Simulation summary

Within PET-MAD-S 1.6 (machine-learned potential), Cu$_3$Au$_4$ (space group #139) (remark: doubtful: it relaxed to a cell whose proportions differ from the given one's by over 8%) is found to have an elastic modulus C$_{44}$ of 49.09 GPa, a Voigt-Reuss-Hill Poisson ratio ν$_{VRH}$ of 0.385, an isotropic aggregate V$_P$ of 3.292 km s⁻¹, a transverse sound velocity v$_t$ of the polycrystalline aggregate of 1.427 km s⁻¹ and a Debye temperature (elastic) of 194.1 K.
Hf$_2$CAs (space group #194) (same cell size and shape as Hf$_2$CSb) was studied in SevenNet-0 (machine-learned potential), where its elastic modulus C$_{44}$ equals 43.51 GPa, its Voigt-Reuss-Hill Poisson ratio ν$_{VRH}$ equals 0.303, its isotropic aggregate V$_P$ equals 3.772 km s⁻¹, its transverse sound velocity v$_t$ of the polycrystalline aggregate equals 2.005 km s⁻¹ and its Debye temperature (elastic) equals 257.0 K.
Within GGA-PBEsol, GaNiRuLi (space group #216) is found to have an elastic modulus C$_{44}$ of 92.36 GPa, a Voigt-Reuss-Hill Poisson ratio ν$_{VRH}$ of 0.322, an isotropic aggregate V$_P$ of 5.495 km s⁻¹, a transverse sound velocity v$_t$ of the polycrystalline aggregate of 2.813 km s⁻¹ and a Debye temperature (elastic) of 409.3 K.
CuGdO$_2$ (space group #166) was studied in SOGGA11, where its elastic modulus C$_{44}$ equals 15.43 GPa, its largest atomic spin magnetic moment equals 6.759 μ_B and its Voigt-Reuss-Hill Poisson ratio ν$_{VRH}$ equals 0.356.
Within MACE-MPA-0+D3(BJ) (machine-learned potential), SnIn$_2$S (space group #122) is found to have an elastic modulus C$_{44}$ of 15.25 GPa, a Voigt-Reuss-Hill Poisson ratio ν$_{VRH}$ of 0.382, an isotropic aggregate V$_P$ of 3.597 km s⁻¹, a transverse sound velocity v$_t$ of the polycrystalline aggregate of 1.574 km s⁻¹ and a Debye temperature (elastic) of 169.7 K.
In$_2$Hf$_2$C (space group #166) was studied in PET-MAD-S 1.6 (machine-learned potential), where its elastic modulus C$_{44}$ equals 33.00 GPa, its Voigt-Reuss-Hill Poisson ratio ν$_{VRH}$ equals 0.257, its isotropic aggregate V$_P$ equals 4.091 km s⁻¹, its transverse sound velocity v$_t$ of the polycrystalline aggregate equals 2.341 km s⁻¹ and its Debye temperature (elastic) equals 288.9 K.
Ga$_4$Cu$_3$PdY$_2$ (space group #115) was studied in PET-OMat-S (machine-learned potential), where its elastic modulus C$_{44}$ equals 47.82 GPa, its Voigt-Reuss-Hill Poisson ratio ν$_{VRH}$ equals 0.339, its isotropic aggregate V$_P$ equals 4.396 km s⁻¹, its transverse sound velocity v$_t$ of the polycrystalline aggregate equals 2.167 km s⁻¹ and its Debye temperature (elastic) equals 279.1 K.
Within MACE-MPA-0 (machine-learned potential), PdNi$_2$Co (space group #123) is found to have an elastic modulus C$_{44}$ of 121.8 GPa, a Voigt-Reuss-Hill Poisson ratio ν$_{VRH}$ of 0.301, an isotropic aggregate V$_P$ of 5.782 km s⁻¹, a transverse sound velocity v$_t$ of the polycrystalline aggregate of 3.085 km s⁻¹ and a Debye temperature (elastic) of 445.3 K.
Within MACE-MPA-0 (machine-learned potential), ReRb$_2$CsO$_4$ (space group #121) is found to have an elastic modulus C$_{44}$ of 5.46 GPa, a Voigt-Reuss-Hill Poisson ratio ν$_{VRH}$ of 0.365, an isotropic aggregate V$_P$ of 2.928 km s⁻¹, a transverse sound velocity v$_t$ of the polycrystalline aggregate of 1.350 km s⁻¹ and a Debye temperature (elastic) of 160.9 K.
HfAlScMgO$_6$ (space group #146) (same cell size and shape as MgAlGaHfO$_6$) was studied in MACE-MPA-0 (machine-learned potential), where its elastic modulus C$_{44}$ equals 91.38 GPa, its Voigt-Reuss-Hill Poisson ratio ν$_{VRH}$ equals 0.299, its isotropic aggregate V$_P$ equals 7.503 km s⁻¹, its transverse sound velocity v$_t$ of the polycrystalline aggregate equals 4.019 km s⁻¹ and its Debye temperature (elastic) equals 611.3 K.
Zn$_2$Fe$_2$LaC (space group #123) was studied in PET-OMat-S (machine-learned potential) (remark: doubtful: the cell is unstable against strain in DFT), where its elastic modulus C$_{44}$ equals 89.28 GPa, its Voigt-Reuss-Hill Poisson ratio ν$_{VRH}$ equals 0.218, its isotropic aggregate V$_P$ equals 5.363 km s⁻¹, its transverse sound velocity v$_t$ of the polycrystalline aggregate equals 3.220 km s⁻¹ and its Debye temperature (elastic) equals 433.8 K.
Within PET-OMAD-S (machine-learned potential), Zr$_2$Sc$_3$N$_4$ (space group #166) is found to have an elastic modulus C$_{44}$ of 69.69 GPa, a Voigt-Reuss-Hill Poisson ratio ν$_{VRH}$ of 0.259, an isotropic aggregate V$_P$ of 7.359 km s⁻¹, a transverse sound velocity v$_t$ of the polycrystalline aggregate of 4.199 km s⁻¹ and a Debye temperature (elastic) of 593.9 K.
Within SevenNet-l3i5 (machine-learned potential), Al$_4$Fe$_5$V (space group #123) is found to have an elastic modulus C$_{44}$ of 114.5 GPa, a Voigt-Reuss-Hill Poisson ratio ν$_{VRH}$ of 0.301, an isotropic aggregate V$_P$ of 7.111 km s⁻¹, a transverse sound velocity v$_t$ of the polycrystalline aggregate of 3.797 km s⁻¹ and a Debye temperature (elastic) of 555.2 K.
WZnGa2 (space group I-4m2) was studied in GGA-PBEsol (remark: doubtful: differences from other cells or methods may come from unequal k-meshes, smearings or other settings), where its elastic modulus C$_{44}$ equals 96.33 GPa.
Cu$_3$Li (space group #221) was studied in r²SCAN, where its elastic modulus C$_{44}$ equals 66.18 GPa, its Voigt-Reuss-Hill Poisson ratio ν$_{VRH}$ equals 0.335, its isotropic aggregate V$_P$ equals 4.798 km s⁻¹, its transverse sound velocity v$_t$ of the polycrystalline aggregate equals 2.391 km s⁻¹ and its Debye temperature (elastic) equals 351.8 K.
Within PET-OMat-S (machine-learned potential), ScRuAl5 (space group P4/mmm) is found to have an elastic modulus C$_{44}$ of 74.32 GPa, a Voigt-Reuss-Hill Poisson ratio ν$_{VRH}$ of 0.247, an isotropic aggregate V$_P$ of 6.805 km s⁻¹, a transverse sound velocity v$_t$ of the polycrystalline aggregate of 3.947 km s⁻¹ and a Debye temperature (elastic) of 505.0 K.
TaBa$_2$GeO$_6$ (space group #123) was studied in MACE-MPA-0 (machine-learned potential), where its elastic modulus C$_{44}$ equals 73.28 GPa, its Voigt-Reuss-Hill Poisson ratio ν$_{VRH}$ equals 0.249, its isotropic aggregate V$_P$ equals 5.369 km s⁻¹, its transverse sound velocity v$_t$ of the polycrystalline aggregate equals 3.105 km s⁻¹ and its Debye temperature (elastic) equals 422.1 K.
Within MACE-MPA-0 (machine-learned potential), Al$_2$Rh$_3$Mo (space group #123) is found to have an elastic modulus C$_{44}$ of 134.8 GPa, a Voigt-Reuss-Hill Poisson ratio ν$_{VRH}$ of 0.277, an isotropic aggregate V$_P$ of 6.525 km s⁻¹, a transverse sound velocity v$_t$ of the polycrystalline aggregate of 3.625 km s⁻¹ and a Debye temperature (elastic) of 500.0 K.
Mg3Cu4In (space group I4/mmm) was studied in PET-OMat-S (machine-learned potential), where its elastic modulus C$_{44}$ equals 64.38 GPa, its Voigt-Reuss-Hill Poisson ratio ν$_{VRH}$ equals 0.284, its isotropic aggregate V$_P$ equals 4.625 km s⁻¹, its transverse sound velocity v$_t$ of the polycrystalline aggregate equals 2.539 km s⁻¹ and its Debye temperature (elastic) equals 336.3 K.
Within SevenNet-0 (machine-learned potential), Zr2AlC MAX phase (space group P63/mmc) is found to have an elastic modulus C$_{44}$ of 48.60 GPa, a Voigt-Reuss-Hill Poisson ratio ν$_{VRH}$ of 0.333, an isotropic aggregate V$_P$ of 5.890 km s⁻¹, a transverse sound velocity v$_t$ of the polycrystalline aggregate of 2.948 km s⁻¹ and a Debye temperature (elastic) of 378.6 K.
Within MACE-MPA-0 (machine-learned potential), SnCo$_2$Fe$_5$ (space group #139) (remark: doubtful: it relaxed to a cell whose proportions differ from the given one's by over 8%) is found to have an elastic modulus C$_{44}$ of 106.7 GPa, a Voigt-Reuss-Hill Poisson ratio ν$_{VRH}$ of 0.315, an isotropic aggregate V$_P$ of 5.238 km s⁻¹, a transverse sound velocity v$_t$ of the polycrystalline aggregate of 2.723 km s⁻¹ and a Debye temperature (elastic) of 388.4 K.
Cr$_4$GdC$_4$ (space group #87) was studied in SevenNet-0 (machine-learned potential), where its elastic modulus C$_{44}$ equals 74.72 GPa, its Voigt-Reuss-Hill Poisson ratio ν$_{VRH}$ equals 0.330, its isotropic aggregate V$_P$ equals 5.843 km s⁻¹, its transverse sound velocity v$_t$ of the polycrystalline aggregate equals 2.945 km s⁻¹ and its Debye temperature (elastic) equals 444.8 K.
Within SevenNet-0 (machine-learned potential), MnSrTeO$_6$ (space group #149) is found to have an elastic modulus C$_{44}$ of 33.39 GPa, a Voigt-Reuss-Hill Poisson ratio ν$_{VRH}$ of 0.301, an isotropic aggregate V$_P$ of 5.319 km s⁻¹, a transverse sound velocity v$_t$ of the polycrystalline aggregate of 2.837 km s⁻¹ and a Debye temperature (elastic) of 391.2 K.
LuCr2AlO6 (space group R3) was studied in r²SCAN, where its elastic modulus C$_{44}$ equals 120.3 GPa, its largest atomic spin magnetic moment equals 2.593 μ_B, its Voigt-Reuss-Hill Poisson ratio ν$_{VRH}$ equals 0.290, its isotropic aggregate V$_P$ equals 7.389 km s⁻¹, its transverse sound velocity v$_t$ of the polycrystalline aggregate equals 4.019 km s⁻¹ and its Debye temperature (elastic) equals 614.6 K.
Hg$_6$S$_3$Se$_2$Te (space group #160) was studied in Stillinger-Weber (force field), where its elastic modulus C$_{44}$ equals 18.02 GPa, its Voigt-Reuss-Hill Poisson ratio ν$_{VRH}$ equals 0.348, its isotropic aggregate V$_P$ equals 3.189 km s⁻¹, its transverse sound velocity v$_t$ of the polycrystalline aggregate equals 1.538 km s⁻¹ and its Debye temperature (elastic) equals 170.9 K.
Within PET-MAD-S 1.6 (machine-learned potential), Mo$_3$W$_4$ (space group #139) is found to have an elastic modulus C$_{44}$ of 107.9 GPa, a Voigt-Reuss-Hill Poisson ratio ν$_{VRH}$ of 0.281, an isotropic aggregate V$_P$ of 4.875 km s⁻¹, a transverse sound velocity v$_t$ of the polycrystalline aggregate of 2.690 km s⁻¹ and a Debye temperature (elastic) of 354.9 K.
Within MACE-MPA-0+D3(BJ) (machine-learned potential), AuLa$_2$LiO$_2$Te$_2$ (space group #115) (same cell size and shape as LiLa$_2$AuO$_2$Se$_2$) is found to have an elastic modulus C$_{44}$ of 12.98 GPa, a Voigt-Reuss-Hill Poisson ratio ν$_{VRH}$ of 0.400, an isotropic aggregate V$_P$ of 4.056 km s⁻¹, a transverse sound velocity v$_t$ of the polycrystalline aggregate of 1.653 km s⁻¹ and a Debye temperature (elastic) of 210.5 K.
GaMn$_2$S$_4$ (space group #227) was studied in r²SCAN (remark: not the ground state), where its elastic modulus C$_{44}$ equals 46.03 GPa, its largest atomic spin magnetic moment equals 4.213 μ_B, its Voigt-Reuss-Hill Poisson ratio ν$_{VRH}$ equals 0.326, its isotropic aggregate V$_P$ equals 5.806 km s⁻¹, its transverse sound velocity v$_t$ of the polycrystalline aggregate equals 2.949 km s⁻¹ and its Debye temperature (elastic) equals 368.6 K.
Pt$_4$Co (space group #139) was studied in EAM (force field), where its elastic modulus C$_{44}$ equals 89.15 GPa, its Voigt-Reuss-Hill Poisson ratio ν$_{VRH}$ equals 0.381, its isotropic aggregate V$_P$ equals 4.275 km s⁻¹, its transverse sound velocity v$_t$ of the polycrystalline aggregate equals 1.878 km s⁻¹ and its Debye temperature (elastic) equals 260.8 K.
divanadium carbide (space group #164) (same cell size and shape as Ta$_2$C) was studied in r²SCAN, where its elastic modulus C$_{44}$ equals 22.48 GPa.
Within r²SCAN, WRu5Si4 (space group P4/mmm) is found to have an elastic modulus C$_{44}$ of 87.43 GPa, a Voigt-Reuss-Hill Poisson ratio ν$_{VRH}$ of 0.317, an isotropic aggregate V$_P$ of 6.611 km s⁻¹, a transverse sound velocity v$_t$ of the polycrystalline aggregate of 3.419 km s⁻¹ and a Debye temperature (elastic) of 487.2 K.
Sn$_4$GeS$_4$Se (space group #160) was studied in PET-OMat-S (machine-learned potential), where its elastic modulus C$_{44}$ equals 25.95 GPa, its Voigt-Reuss-Hill Poisson ratio ν$_{VRH}$ equals 0.281, its isotropic aggregate V$_P$ equals 3.465 km s⁻¹, its transverse sound velocity v$_t$ of the polycrystalline aggregate equals 1.913 km s⁻¹ and its Debye temperature (elastic) equals 216.8 K.